DFT results

crystal  system  functional  remark  result
amorphous Ga-Zn oxide (Ga:Zn = 1:2)  Ga atom (with a share of the trapped electrons; neighbours O at 1.88, 1.94, 1.96 and 2.11 Å; nearest metal Ga at 2.56 Å; 1.87 Å from the defect) at an O vacancy holding one H (charge -1; as H on metal; the missing O was bonded to 3 Ga; nearest metals Ga at 1.5 Å, Ga at 1.9 Å, Ga at 2.0 Å, Zn at 2.5 Å and Zn at 3.4 Å)  HSE06 ΔSCF on r2SCAN geometries  not checked against measurements; a learned potential made the glass; it may ionize in a larger cell; metals trap two of the electrons, and in HSE06 such forms are almost never as stable as charge +1; without the cell's charged background, about 0.2 eV higher per unit of positive charge  ΔBE(Ga 2p) relative to the Ga mean in the defect-free film -0.98 eV
non-crystalline In-Zn oxide of metal composition In:Zn = 1:2  In atom (bonded to 5 O; to 6 O without the defect; 2.61 Å from the defect) at an O vacancy (charge 0; the missing O was bonded to 2 In and 2 Zn; nearest metals In at 1.7 Å, Zn at 2.1 Å, Zn at 2.4 Å, In at 2.6 Å and Zn at 3.2 Å)  r2SCAN meta-GGA  not checked against measurements; a learned potential made the glass; it may ionize in a larger cell; with the core hole its sign may differ  ΔEB(In 1s, initial state) with respect to the pristine-film In average -0.12 eV; defect-induced initial-state shift in the In 1s binding energy of the same atom 0.23 eV
gas-phase reaction MoCl5 + SiH3OH → Mo(OSiH3)Cl4 + HCl  second reactant: a molecular model of a lone silanol, in its smallest model; surface modeled: silica  PBE0-D3(BJ)//ωB97X-D3(BJ)  not checked against measurements  298 K reaction enthalpy -32.7 kJ mol⁻¹
adsorbate-free Ru (0001) facet  C atom (bonded to 3 H and C; C-C 1.50 Å; one of 2 alike) of intact adsorbed (3-aminopropyl)triethoxysilane, surface concentration Γ = 0.63 nm⁻²  PBEsol ΔSCF on r2SCAN+rVV10 geometries  not checked against measurements  core-level C 1s binding-energy shift (relative to C bonded to 3 H and C in gaseous APTES, after adding the adsorbate-free surface's work function) -0.22 eV
reconstructed hydroxylated tetragonal SrTiO3(001) with SrO termination, μ2-OH bridging two Sr plus lattice OH, after substitution of 5.0 OH/nm² by F  removal of one surface atom as SrF2(g), 1.21 nm² surface cell  RPBE//r2SCAN+rVV10  not checked against measurements; an upper bound  lowest-energy removal cost among the sites examined, any ligands taken off the surface 2.67 eV
non-crystalline Ga-Zn oxide of metal composition Ga:Zn = 5:1  Ga atom (bonded to 4 O; 3.37 Å from the defect) at an O vacancy holding one H (charge +1; as H on metal; the missing O was bonded to 2 Ga and 1 Zn; nearest metals Ga at 1.8 Å, Ga at 2.2 Å, Zn at 2.4 Å, Ga at 2.9 Å and Ga at 3.1 Å)  r2SCAN meta-GGA  such values missed their lab check; a learned potential made the glass  ⁷¹Ga C_Q -23.2 MHz; asymmetry parameter η of the electric field gradient tensor 0.66
the reaction SiBrN(CH3)2* → N(CH3)2* + SiBr* on Si-terminated HfSi(210) (axes b < c < a)  -  harmonic transition-state theory on RPBE//rev-vdW-DF2  -  log10 of the forward rate coefficient in s⁻¹ at 200 °C 5.8; log10 of the forward rate coefficient in s⁻¹ at 300 °C 7.2; log10 of the forward rate coefficient in s⁻¹ at 400 °C 8.1; lg(k_rev/s⁻¹) at 300 °C, site-normalised, unit coverages 7.5
CH2 on CO/Rh(111) at a precoverage of 9.9 CO/nm²  surface cell area 1.01 nm²  rev-vdW-DF2  this method missed its lab check on clean surfaces  reaction energy of formation from gaseous CH4 and gaseous H2 1.11 eV; change in adsorption energy relative to the clean surface (positive = weaker binding) 0.45 eV